Simulation summary

Compound	Space group	System	Method	Remark	Result	expt.
theta-Al2O3	No. 12	point defect V_O, O site in a shell of 3 Al, mean radius 1.83 Å, charge states +1 and 0 with net moments of 1 μB and 0 μB respectively, the 0 state being metastable	HISS + one-dimensional multiphonon theory with HSE06 coupling	one charge is never the lowest (negative U); other routes probably dominate; such values missed their lab check badly, and real capture can be far faster	direct multiphonon-emission cross section for conduction-band electron capture at 300 K, q = +1 9e-19 cm²	-
monoclinic ZrO2	P21/c	interstitial Zr, net spin 1 μB at charge +3 and 0 μB at charge +2	DFT (r2SCAN)	the host also self-traps holes; such energies were too low in their lab check	vertical luminescence energy for valence-band hole capture, initial defect charge +2 2.11 eV; Franck-Condon photoionization energy for hole release from charge +3 3.50 eV	-
reaction Zr(MeCp)2* → Zr(cyclo[C(CH2)CHCHCHCH])(MeCp)* + H* on Al-terminated D023-ZrAl3(110)	-	-	harmonic transition-state theory on optB88-vdW//rev-vdW-DF2	the same calculation in rev-vdW-DF2 missed its lab check on barriers	log₁₀ of the forward rate constant k_f (s⁻¹) at 200 °C 0.6; log₁₀ of the forward rate constant k_f (s⁻¹) at 300 °C 2.7; log₁₀ of the forward rate constant k_f (s⁻¹) at 400 °C 4.2; log10 of the reverse reaction rate per site in s⁻¹ at unit coverages and 300 °C 6.2	-
NbP	I41md	free-standing 0.66 nm thick (112) film, 6 atomic layers, unlike faces with the top one Nb-terminated, with 3.4 O atoms/nm² adsorbed in an ordered layer on the top face, 300 K, current along [1-10]	PBEsol + non-self-consistent spin-orbit coupling on rescaled r²SCAN geometries	not checked against measurements; for the clean film: functionals differ widely on its moments	ballistic conductance normalised by that of the bare film for the same transport direction 0.430	-
an extra Ge atom in amorphous Ta40W35Si25	-	relaxed from the largest voids, mean over sites	RPBE on r²SCAN geometries	the same calculation in r2SCAN missed its lab check; a learned potential made the glass; the glass settled further at some sites; single hops understate the barrier to diffusion	minimum single-hop barrier 1.28 eV	-
Cl diffusion along the Σ17 (410)[001] symmetric tilt grain boundary in fcc Cu	-	-	RPBE	the same calculation in r2SCAN missed its lab check	energy of Cl in the substitutional position above its ground-state configuration there 0.29 eV; excess energy of the Cl_Cu–V_Cu defect complex over the most favorable Cl state there 0.00 eV; excess energy of interstitial or interstitialcy Cl over the most favorable Cl state there 0.51 eV	-
amorphous In-Ga-Zn oxide (In:Ga:Zn = 2:1:2)	-	Ga atom (bonded to 4 O; 1.58 Å from the defect) at an O vacancy (charge +2; the missing O was bonded to 2 In, 1 Ga and 1 Zn; nearest metals Ga at 1.6 Å, Zn at 2.1 Å, In at 2.6 Å, In at 2.8 Å and Zn at 3.4 Å)	HSE06 on r²SCAN geometries	such values missed their lab check; a learned potential made the glass	C_Q(⁷¹Ga) 26.0 MHz	-
RuSi	No. 221	under a sustained equitriaxial tensile stress of 2 GPa	DFT (r2SCAN)	-	lattice constant a 2.920 Å	RuSi (α, CsCl type, Pm-3m) at ambient pressure: a = 2.9 Å
gaseous S(OiPr)2	-	name: diisopropoxosulfur	ωB97M-V without VV10//ωB97X-D3(BJ)	not checked against measurements	static electronic polarizability (α_xx + α_yy + α_zz)/3 16.0 Å^3	-
amorphous oxide of In and Ga in the atomic ratio 3:1	-	In atom (neighbours O at 2.11, 2.13, 2.20, 2.30 and 2.38 Å; H at 1.81 Å; nearest metal In at 3.22 Å; 1.81 Å from the defect) at an O vacancy holding two H (charge 0; as two H on metals; the missing O was bonded to 4 In; nearest metals In at 2.2 Å, In at 2.2 Å, In at 2.2 Å, In at 2.4 Å and In at 3.7 Å)	LAK ΔSCF on r²SCAN geometries	not checked against measurements; a learned potential made the glass	ΔE_B(In 3d) with respect to the pristine-film In average 0.08 eV	-
wurtzite AlN alloyed with Be and Sn at 25% and 25% of the cation sites, respectively	-	stress-free, single Al24Be12Sn12N48 special quasirandom structure, collective polarization reversal through the hexagonal-BN-like intermediate	DFT (r2SCAN)	the same calculation in r2SCAN+rVV10 missed its lab check; real films switch at far lower fields	forward intrinsic coercive field (maximum-slope estimate from the switching path) 26.9 MV/cm; homogeneous-switching coercive field from the path's steepest slope, backward 26.4 MV/cm	-
HfN	No. 225	unsupported (110) film with a thickness of 1.12 nm, made, number of atomic layers N = 7	PBEsol on rescaled r²SCAN geometries	-	maximum magnetic moment per atomic site 0.23 Bohr magnetons; min. on-site moment μ_min (negative if antiparallel to μ_max) 0.00 Bohr magnetons; summed site magnetic moments Σm_i per 14-atom cell 0.51 Bohr magnetons	-
a free-standing (0001) film of 7 cation layers cut from wurtzite (P63mc) AlN	-	2×2 cell, with 3 × (OH⁻ added on the positive face and H⁺ added on the negative face), doped with 1 Sc for Al per 33 Å² cell, dopants in the outermost cation layer at the polarization's positive face	LDA on r²SCAN+rVV10 geometries	not checked against measurements; includes a lasting rearrangement of the host; sensitive to the arrangement of H	vacuum-level offset of the doped film minus that of the undoped film (positively polarized surface relative to negatively polarized surface) 0.07 eV	-
amorphous oxide of Ga and Zn in the atomic ratio 1:2	-	Ga atom (neighbours O at 1.86, 1.88, 1.88 and 1.92 Å; nearest metal Zn at 2.80 Å; 4.9 Å from the defect) at an O vacancy holding one H (charge 0; as H on metal; the missing O was bonded to 3 Ga; nearest metals Ga at 1.7 Å, Ga at 1.9 Å, Ga at 2.3 Å, Zn at 3.4 Å and Zn at 3.7 Å)	HSE06 on r²SCAN geometries	a learned potential made the glass; it may ionize in a larger cell; this form is never the stable one in HSE06	s-orbital spin population in the atom's PAW sphere 0.009 electrons; p component of the local spin magnetization in the PAW sphere 0.005 electrons; d contribution to the atomic spin moment inside the PAW sphere 0.001 electrons	-
reaction Ru(Me-amd)2(CO)2* → Ru(CH3NC(CH3)NCH2)(Me-amd)(CO)2* + H* on Ru(0001) precovered with 5.0 CH3 per nm²	-	1.59 nm² cell, Me-amd: N,N'-dimethylacetamidinate	rev-vdW-DF2	-	stretched C-H bond length in the TS geometry (bond breaking) 1.49 Å; ν_imag of the transition state (magnitude, slab frozen) 900 cm⁻¹; net charge on the adsorbate at the saddle point (Bader partitioning) -1.20 e; zero-point energy correction to the forward activation energy -0.19 eV	-
acetylacetone (enol) adsorbed on bare tetragonal SrTiO3(001), SrO-ended	-	molecular adsorption, coverage 0.83 nm⁻²	ωB97M-V//r²SCAN+rVV10	the real surface's reconstruction is left out; at best metastable, as a reacted form is lower in r2SCAN+rVV10; a bond of the surface opens	adsorption energy (negative if bound) -2.12 eV	-
amorphous oxide of In and Ga in the atomic ratio 1:2	-	O atom (bonded to 2 In and 1 Ga; 3.72 Å from the defect) at an O vacancy holding one H (charge -1; as H on metal; the missing O was bonded to 2 In and 1 Ga; nearest metals Ga at 1.6 Å, In at 2.4 Å, In at 2.5 Å, Ga at 3.2 Å and Ga at 3.4 Å)	DFT (r2SCAN)	not checked against measurements; a learned potential made the glass; metals trap two of the electrons, and in HSE06 such forms are almost never as stable as charge +1; includes a lasting rearrangement of the glass; without the cell's charged background, about 0.2 eV higher per unit of positive charge; with the core hole its sign may differ	initial-state contribution to the O 1s binding energy shift from the average over O atoms in the defect-free film -0.71 eV; change in the atom's initial-state O 1s binding energy on introducing the defect -0.07 eV	-
Ti	No. 194	point defect Cr_i	RPBE on r²SCAN geometries	not checked against measurements	E_sol(Cr) vs. bulk Cr 2.06 eV	-
rutile SnO2	No. 136	point defect In_Sn, charge +1, spin 1, approx. C2v	PBEsol on HSE06 geometries	not a gapped ground state in this method	integrated spin density summed over all In sites -0.01 electrons; integrated spin density summed over all O sites 2.06 electrons; integrated spin density summed over all Sn sites -0.05 electrons	-
amorphous indium gallium zinc oxide with an atomic ratio of In:Ga:Zn = 10:1:1	-	O atom (bonded to 4 In at 2.09 to 2.25 Å), pristine, quenched model 5	r²SCAN with semicore states	such values missed their lab check; a learned potential made the glass	¹⁷O NMR quadrupolar coupling parameter C_Q -2.11 MHz	-
α-cristobalite SiO2(101) with 4.9 single silanols per nm²	-	reaction O-Si(OEt)3* + H2 → O-SiH(OEt)2* + EtOH (co-reactant's ligand exchange; following O-H* + Si(OEt)4 → O-Si(OEt)3* + EtOH; the grafted Si is bonded to one O of the surface), 1.63 nm² cell	r²SCAN+rVV10	-	saddle-point distance R(H···O) of the bond formed in the reaction 1.12 Å; saddle-point distance R(Si···H) of the bond formed in the reaction 1.75 Å; H-H distance at the transition state (a bond that the reaction breaks) 1.15 Å; TS bond length of the scissile Si-O bond 1.76 Å; TS imaginary frequency (lower bound) 1160 cm⁻¹	-
C on O's site with added H near the interface of amorphous SiO2 on amorphous InGaZnO4 (model 2)	-	at a depth of 6.6 Å in amorphous InGaZnO4 from interface 1	DFT (r2SCAN)	one site in one model; includes a wider rearrangement of the stack; an unsure charge correction; a nearby site is lower; a lower state of another sort isn't counted; its depth differs with its charge; not checked against measurements	E_bind of H (isolated-atom reference, positive = stable against loss of the atom), same charge +3 with and without the atom 0.86 eV	-
interstitial In atom in the vicinity of the a-HfO2/a-In3GaZn2O8 interface	-	1.0 Å into the amorphous HfO2 from interface 1, bonded to 4 O at charge +3, bonded to 1 In + 3 O at charge +1	HISS	one site in one model; shallow levels aren't counted; includes a wider rearrangement of the stack	stable defect charge at E_F − E_V = 0, with E_V that of a-In3GaZn2O8 3 e; stable defect charge for the Fermi level at the bottom of the conduction band of amorphous In3GaZn2O8 1 e	-
TiO2	No. 141	anatase structure, uniaxial tension along [001], all other stress components relaxed	DFT (r2SCAN)	-	minimum eigenvalue of the acoustic tensor at 12.5% tensile strain 8.8 GPa; minimum eigenvalue of the acoustic tensor at 15% tensile strain 0.1 GPa	-